compound & case & theory & remark & Bader charge on O in the ground state [e] & Bader charge on O in the core-hole state, including the charge of the hole [e] & adsorbate's uptake of Bader electrons in response to core ionisation (overstates the charge transfer) \\
\hline
α-cristobalite SiO$_2$(101) surface with 4.9 single silanol groups per nm² & O atom (in C4H11O3Si; bonded to C and Si; accepting an H bond from O) of the adsorbed product of the step O-Si(OEt)3* + H2O → O-Si(OH)(OEt)2* + EtOH (earlier: Si(OEt)4 binds at O-H and loses OEt as EtOH), 0.61 nm⁻² coverage & r²SCAN on r²SCAN+rVV10 geometries & the product may have lower forms & -1.39 & -0.79 & 0.10 \\